{"compound": "tetragonal Zr2Si", "space_group": "I4/mcm", "system": "native Zr interstitial (Zr_i)", "method": "PBEsol", "remark": "the same calculation in r2SCAN missed its lab check on diffusion in compounds; a lower path may exist", "in-plane migration energy E_m (⊥ c) [eV]": 0.29, "activation enthalpy of diffusion perpendicular to c, ΔH_f + ΔH_m, at stoichiometry and 300 °C [eV]": 6.16}
{"compound": "the Si vacancy on Si-terminated C40 NbSi2(10-12)", "system": "ideal cut, lowest-energy termination", "method": "RPBE", "remark": "the same calculation in r2SCAN missed its lab check on pure metals' adatoms; a lower path may exist; uses lower magnetic states in which it wasn't relaxed; this ideal face wouldn't be stable in equilibrium", "energy barrier to migration parallel to [010] [eV]": 0.31, "diffusion activation energy parallel to [010], including the defect formation energy, for the stoichiometric crystal at 300 °C [eV]": 1.01, "migration barrier across [010] [eV]": 1.21, "Q_⊥ (E_f + E_m) for diffusion perpendicular to [010], stoichiometric crystal at 300 °C [eV]": 1.91}
{"compound": "cubic HfN", "space_group": "Fm-3m", "system": "Mn diffusing by the vacancy mechanism, on the Hf sublattice, in a pair with one Hf vacancy", "method": "optB86b-vdW on r2SCAN geometries", "remark": "not checked against measurements; activation energies built on it missed their lab check", "migration barrier in all three dimensions [eV]": 3.38, "highest saddle-point energy for solute jumps, relative to the most stable solute–vacancy pair [eV]": 1.14}
{"compound": "CuAu-I ordered InGaAs2", "system": "Mn_i diffusion, an ordered alloy, path: the lowest for long-range travel within one plane, charge +2", "method": "HSE06", "remark": "not checked against measurements", "migration energy ΔE_m [eV]": 0.78, "ΔV_m (> 0 if the migration barrier rises under compression) [Å³]": 3.1, "biaxial strain sensitivity of the activation energy for migration, (001) plane, tension positive [meV/%]": -16, "smallest (signed) strain coefficient of the migration barrier over all orientations, uniaxial tension along tetragonal [100] [meV/%]": -9, "highest slope of migration energy versus tensile strain among orientations, uniaxial stress along [100] (tetragonal axes) [meV/%]": -7}
{"compound": "Rh", "system": "Ni–vacancy pair moving on the Rh sublattice, path: the lowest for long-range travel", "method": "RPBE", "migration energy ΔE_m [eV]": 1.49}
{"compound": "fluorite-type CoSi2", "space_group": "Fm-3m", "system": "Cu–vacancy pair moving on the Co sublattice, path: the lowest for long-range travel", "method": "PBEsol", "remark": "not checked against measurements", "migration energy ΔE_m [eV]": 2.45}
{"compound": "RuAl", "space_group": "Pm-3m", "system": "Ge migration by the vacancy mechanism, on Al's site, paired with a vacancy of Al", "method": "PBEsol on r2SCAN geometries", "remark": "not checked against measurements; a structure wasn't relaxed in its final electronic state; an upper bound; activation energies built on it missed their lab check", "migration barrier in all three dimensions [eV]": 3.18, "highest saddle-point energy for solute jumps, relative to the most stable solute–vacancy pair [eV]": 2.75}
{"compound": "zinc-blende GaP", "space_group": "F-43m", "system": "H migration by the interstitial mechanism, path: the lowest for long-range travel, charge +1", "method": "PBEsol", "remark": "not checked against measurements", "migration energy ΔE_m [eV]": 0.57, "ΔV_m (> 0 if the migration barrier rises under compression) [Å³]": -6.4, "rate of change of the diffusion barrier with equibiaxial tensile strain in the (001) plane, lowest value over orientations [meV/%]": 23, "strain derivative of the migration barrier for biaxial strain in the (001) plane (tensile positive), maximum over orientations [meV/%]": 66, "(∂E_m/∂ε)_min over orientations, uniaxial stress along [110], tension positive [meV/%]": 6, "maximum strain derivative of the migration barrier over orientations, uniaxial stress along [110] (tensile strain positive) [meV/%]": 59}
{"compound": "tetragonal Ta2Si", "space_group": "I4/mcm", "system": "Si monovacancy (V_Si)", "method": "r2SCAN", "remark": "this method missed its lab check on diffusion in compounds", "c-axis migration barrier [eV]": 1.42, "activation enthalpy for diffusion parallel to c, ΔH_f + ΔH_m, at stoichiometry and 300 °C [eV]": 4.14}
{"compound": "monoclinic HfO2", "space_group": "P21/c", "system": "Pd migration by the interstitial mechanism, path: the lowest for long-range travel within one plane, charge 0", "method": "r2SCAN", "remark": "not checked against measurements", "migration energy ΔE_m [eV]": 2.52, "ΔV_m (> 0 if the migration barrier rises under compression) [Å³]": 10.8, "biaxial strain sensitivity of the activation energy for migration, (001) plane, tension positive [meV/%]": -140, "dE_m/dε (uniaxial stress ∥ [100], tensile ε > 0) [meV/%]": -34}
{"compound": "single silicon adatom on the silicon/titanium-terminated (0001) face of Mn5Si3-structured Ti5Si3", "system": "most stable termination, unreconstructed", "method": "RPBE", "remark": "the same calculation in r2SCAN missed its lab check on pure metals' adatoms; uses lower magnetic states in which it wasn't relaxed", "migration activation energy [eV]": 1.47, "ΔE_f + ΔE_m for diffusive transport, stoichiometric crystal at 300 °C [eV]": 2.68, "migration barrier counted from the lowest metastable state on its path [eV]": 1.11}
{"compound": "α-Al2O3", "space_group": "R-3c", "system": "Ru_i diffusion, path: the lowest for long-range travel along one line, charge +2", "method": "PBEsol", "remark": "not checked against measurements", "migration energy ΔE_m [eV]": 4.68, "ΔV_m (> 0 if the migration barrier rises under compression) [Å³]": 5.7, "biaxial strain sensitivity of the activation energy for migration, (001) plane, tension positive [meV/%]": -100, "(∂E_m/∂ε)_min over orientations, uniaxial stress along [100], tension positive [meV/%]": -117, "maximum strain derivative of the migration barrier over orientations, uniaxial stress along [100] (tensile strain positive) [meV/%]": 28}
{"compound": "Mo", "system": "Zn–vacancy pair moving on the Mo sublattice, path: the lowest for long-range travel", "method": "PBEsol", "migration energy ΔE_m [eV]": 1.41}
{"compound": "Nb", "system": "B_i diffusion, path: the lowest for long-range travel", "method": "r2SCAN", "remark": "an unconfirmed saddle", "migration energy ΔE_m [eV]": 0.88}
{"compound": "diffusion of the Ti self-interstitial in bulk C54 TiSi2", "method": "rev-vdW-DF2", "remark": "the same calculation in r2SCAN missed its lab check; a path might leave an antisite behind", "activation barrier for migration [eV]": 1.02}
{"compound": "cubic Al2Ca", "space_group": "Fd-3m", "system": "V_Al–V_Ca complex", "method": "r2SCAN", "remark": "this method missed its lab check on diffusion in compounds", "migration energy ΔE_m [eV]": 0.82, "E_a of diffusion including the defect formation energy, stoichiometric compound at 300 °C [eV]": 3.39}
{"compound": "ZrN", "space_group": "Fm-3m", "system": "Si migration by the vacancy mechanism, on N's site, paired with a vacancy of N", "method": "RPBE on r2SCAN geometries", "remark": "not checked against measurements; activation energies built on it missed their lab check", "migration barrier in all three dimensions [eV]": 3.21, "highest saddle-point energy for solute jumps, relative to the most stable solute–vacancy pair [eV]": 3.21}
{"compound": "Y vacancy on Al/Y-terminated D019 Al3Y(10-10)", "system": "most stable termination, unreconstructed", "method": "PBEsol", "remark": "the same calculation in r2SCAN missed its lab check on pure metals' adatoms; a lower path may exist", "energy barrier to migration parallel to [001] [eV]": 2.27, "diffusion activation energy parallel to [001], including the defect formation energy, for the stoichiometric crystal at 300 °C [eV]": 3.11}
{"compound": "hexagonal Hf", "space_group": "P63/mmc", "system": "Cu diffusing by the vacancy mechanism, on the Hf sublattice, in a pair with one Hf vacancy", "method": "RPBE on r2SCAN geometries", "remark": "not checked against measurements", "migration energy in the (001) plane [eV]": 0.65, "upper bound on the 3D migration barrier [eV]": 0.82, "highest saddle-point energy for solute jumps, relative to the most stable solute–vacancy pair [eV]": 0.65, "impurity–vacancy binding energy (positive if attractive) [eV]": 0.03}
{"compound": "hexagonal Ti3SiC2", "space_group": "P63/mmc", "system": "Ru diffusing by the vacancy mechanism, on the Si sublattice, in a pair with one Si vacancy", "method": "RPBE on r2SCAN geometries", "remark": "not checked against measurements; a lower path may be missing; activation energies built on it missed their lab check", "migration energy in the (001) plane [eV]": 0.74, "highest saddle-point energy for solute jumps, relative to the most stable solute–vacancy pair [eV]": 0.50}
{"compound": "β-Si3N4", "system": "H_i diffusion, path: the lowest for long-range travel along one line, charge -1", "method": "HSE06", "remark": "not checked against measurements", "migration energy ΔE_m [eV]": 0.78, "ΔV_m (> 0 if the migration barrier rises under compression) [Å³]": -4.6, "biaxial strain sensitivity of the activation energy for migration, (001) plane, tension positive [meV/%]": 203, "(∂E_m/∂ε)_min over orientations, uniaxial stress along [100], tension positive [meV/%]": 15, "maximum strain derivative of the migration barrier over orientations, uniaxial stress along [100] (tensile strain positive) [meV/%]": 101}
{"compound": "Re2Al", "space_group": "I4/mmm", "system": "interstitial Al", "method": "RPBE", "remark": "the same calculation in r2SCAN missed its lab check on diffusion in compounds; a lower path may exist", "in-plane migration energy E_m (⊥ c) [eV]": 0.09, "activation enthalpy of diffusion perpendicular to c, ΔH_f + ΔH_m, at stoichiometry and 300 °C [eV]": 7.13, "in-plane (basal) migration barrier E_m (reference: lowest metastable intermediate on the path) [eV]": -0.03, "c-axis migration barrier [eV]": 1.18, "activation enthalpy for diffusion parallel to c, ΔH_f + ΔH_m, at stoichiometry and 300 °C [eV]": 8.22, "migration barrier along the c axis relative to the lowest metastable state on the path [eV]": 1.06}
{"compound": "Pt", "system": "N_i diffusion, path: the lowest for long-range travel", "method": "RPBE", "migration energy ΔE_m [eV]": 1.62}
{"compound": "hexagonal TaSi2", "space_group": "P6222", "system": "Ni_i diffusion", "method": "RPBE on r2SCAN geometries", "remark": "not checked against measurements", "migration barrier E_m (∥ [100]) [eV]": 2.17, "migration barrier in all three dimensions [eV]": 2.38, "solution energy at the highest saddle point, relative to bulk Ni [eV]": 3.29}
{"compound": "Mo3Al", "space_group": "Pm-3n", "system": "Al vacancy", "method": "RPBE", "remark": "the same calculation in r2SCAN missed its lab check on diffusion in compounds", "migration energy ΔE_m [eV]": 3.75, "E_a of diffusion including the defect formation energy, stoichiometric compound at 300 °C [eV]": 6.67}
{"compound": "3C-SiC", "space_group": "F-43m", "system": "Co migration by the interstitial mechanism, path: the lowest for long-range travel, charge 0", "method": "PBEsol", "remark": "not checked against measurements", "migration energy ΔE_m [eV]": 2.70, "ΔV_m (> 0 if the migration barrier rises under compression) [Å³]": 4.4, "rate of change of the diffusion barrier with equibiaxial tensile strain in the (001) plane, lowest value over orientations [meV/%]": -141, "strain derivative of the migration barrier for biaxial strain in the (001) plane (tensile positive), maximum over orientations [meV/%]": -47, "(∂E_m/∂ε)_min over orientations, uniaxial stress along [110], tension positive [meV/%]": -107, "maximum strain derivative of the migration barrier over orientations, uniaxial stress along [110] (tensile strain positive) [meV/%]": 28}
{"compound": "orthorhombic NiSi", "space_group": "Pnma", "system": "Al_i diffusion, lattice parameters b < a < c", "method": "RPBE on r2SCAN geometries", "remark": "not checked against measurements", "migration barrier E_m (∥ [010]) [eV]": 1.39, "migration energy in the (100) plane [eV]": 1.61, "migration barrier in all three dimensions [eV]": 1.77, "solution energy at the highest saddle point, relative to bulk Al [eV]": 3.45, "E_int − E_min, with E_int for the true interstitial and E_min for the lowest-energy form, on a host site [eV]": 0.70, "migration barrier for purely interstitial diffusion, without occupying a host lattice site [eV]": 0.91}
{"compound": "cubic Al3Zr", "space_group": "Pm-3m", "system": "Zr monovacancy (V_Zr)", "method": "PBEsol", "remark": "the same calculation in r2SCAN missed its lab check on diffusion in compounds", "migration energy ΔE_m [eV]": 3.40, "E_a of diffusion including the defect formation energy, stoichiometric compound at 300 °C [eV]": 4.16}
{"compound": "hexagonal TiB2", "space_group": "P6/mmm", "system": "Cu diffusing by the vacancy mechanism, on the Ti sublattice, in a pair with one Ti vacancy", "method": "PBEsol on r2SCAN geometries", "remark": "not checked against measurements; an upper bound; activation energies built on it missed their lab check", "migration energy in the (001) plane [eV]": 4.87, "upper bound on the 3D migration barrier [eV]": 8.76, "highest saddle-point energy for solute jumps, relative to the most stable solute–vacancy pair [eV]": 0.72}
{"compound": "diffusion of the Al vacancy along the coincidence interface of Al-terminated θ-CuAl2(001) with two sheets of graphene", "system": "cell matching 3:20, misorientation 15°, strain on graphene 3.5%/-0.4%", "method": "RPBE+D4", "remark": "the same calculation in r2SCAN missed its lab check; an idealized interface; its dispersion energy is unsure", "[010] migration barrier [eV]": 0.75, "[-100] migration barrier [eV]": 0.75, "lowest activation energy for migration along the boundary minus that in the bulk [eV]": 0.13, "migration barrier in the easiest direction minus the bulk's, plus the segregation energy [eV]": -0.72}
{"compound": "ZrSi2", "space_group": "Cmcm", "system": "Zr on Si's site paired with one Si vacancy", "method": "PBEsol", "remark": "the same calculation in r2SCAN missed its lab check on diffusion in compounds; a lower path may exist", "migration energy along a [eV]": 2.30, "Q_a (E_f + E_m), stoichiometric crystal at 300 °C [eV]": 6.54, "E_m along b [eV]": 2.49, "total diffusion barrier along the b axis including defect formation, at stoichiometry and 300 °C [eV]": 6.73}
{"compound": "cubic NiAl", "space_group": "Pm-3m", "system": "Cu diffusing by the vacancy mechanism, on the Al sublattice, in a pair with one Al vacancy", "method": "RPBE on r2SCAN geometries", "remark": "not checked against measurements; activation energies built on it missed their lab check", "migration barrier in all three dimensions [eV]": 2.07, "highest saddle-point energy for solute jumps, relative to the most stable solute–vacancy pair [eV]": 2.07}